First-principles data

## amorphous Y2O3, one triplet O2 molecule
transition-state theory on r2SCAN on r2SCAN+rVV10 geometries results
remark: not checked against measurements; a learned potential made the glass; the search can miss sites where the gas takes an electron or reacts; for the intact gas, which may also react with the glass; may be too low, as a cell with no path isn't counted; uncertain by an order of magnitude or more; a real film may be far more permeable; in some cells the gas reacts beyond the saddle, or the gas is partly an ion, which semilocal DFT favours, or some of the gas's spin passes to the glass, or a lower path may be missing, or the top is approximate, as no saddle converged, or counted from a lower form of the glass, or one of the path's saddles is unconfirmed, so the barrier may be too low, or the barrier is only a lower bound for its path
median log10 gas permeability over 3 cells (mol·m⁻¹·s⁻¹·Pa⁻¹, dilute limit, 25 °C): -64.4
median log10 gas permeability over 3 cells (mol·m⁻¹·s⁻¹·Pa⁻¹, dilute limit, 200 °C): -46.6
median log10 gas permeability over 3 cells (mol·m⁻¹·s⁻¹·Pa⁻¹, dilute limit, 400 °C): -37.5